First-principles data

Task: estimate the r²SCAN molecular dynamics result for one impact of a neutral 15 eV Ar atom on rearranged form of amorphous SiO2 with F (incident along the normal, on a line that passes 0.56 Å from F 1.4 Å below the top and 0.92 Å from Si 2.3 Å below the top, slab at 0 K) (remark: not checked against measurements; one trajectory, not a mean; a learned potential made the glass).
Answer: angle of reflection θr of Ar relative to the normal 36 deg and lab-frame scattering angle of reflected Ar w.r.t. its incident direction 144 deg